DFT results

Within LDA, the cesium rubidium titanium chloride CsRbTiCl6 (#216) (remark: doubtful) is found to have an effective mass of electrons of 2.21 m_e.

silica (#15) (+1.6% biaxial strain in (010), no Poisson relaxation) was studied in MACE-MPA-0 (machine-learned potential), where its ΔE vs. the undeformed cell equals 2.456 meV/atom and its mean in-plane stress σ∥ (positive = tensile) equals 1.516 GPa.

Within r2SCAN, ordered Sc0.8In0.2N (#166) (+3% (0001) biaxial strain) (remark: doubtful: two programs disagree under PBEsol) is found to have a ΔE vs. the undeformed cell of 28.49 meV/atom.

the yttrium scandium aluminum nitride YScAl2N4 (#8) was studied in LDA, where its mh* (harmonic average over directions) equals 0.502 m_e.